Simulation summary

compound, case, theory, remark, result
Mo(110)-(2×1) with 0.5 ML of O in threefold hollow sites, "C atom (bonded to H, 2 C and Ru; one of 4 alike) of intact adsorbed tricarbonyl(1,3-cyclohexadiene)ruthenium, 0.89 nm⁻² coverage", PBEsol ΔSCF on r2SCAN+rVV10 geometries, "not checked against measurements; at best metastable, as a reacted form is lower", "core-level C 1s binding-energy shift (relative to C bonded to H, 2 C and Ru in gaseous Ru(chd)(CO)3, 1.41, 1.43 and 2.19 Å from its heavy neighbours, after adding the adsorbate-free surface's work function) -1.24 eV"
solute B at the Mo(110)/bcc-Ta(110) CSL heterointerface, "1 solute per 0.63 nm², 9:8 surface unit cell match, twist angle 19.5°, Ta strain 1.1% and 1.1%", r2SCAN, "not checked against measurements; an idealized interface, with no sites tried inside the Ta; an atom of the conductor has entered the other material", free-surface segregation energy from an interstitial site in bulk Mo (negative if bound) (solute on the Ta fracture surface) -3.22 eV